Computed values

| Formula | Space group | Theory | CIE L* | a* coordinate in CIELAB color space | CIE 1976 b* coordinate | C* |
|---|---|---|---|---|---|---|
| tetragonal Mo2N | - | r²SCAN | 80 | -2 | -1 | 2 |
| Ca7Sb3N2 | Cmmm | r²SCAN | 57 | -1 | -10 | 10 |
| TiRh6Al5 | #65 | r²SCAN | 71 | 1 | -5 | 5 |
| RhPt2B | #8 | r²SCAN | 82 | 1 | 5 | 5 |
| RhCu3 | #221 | r²SCAN | 82 | 1 | 5 | 5 |
| Hf2AuC | #194 | r²SCAN | 71 | 12 | 3 | 12 |
| Sc2RhAu | P4/mmm | r²SCAN | 69 | 11 | 16 | 19 |
| SrCaAgGa | #38 | r²SCAN | 81 | 2 | 8 | 8 |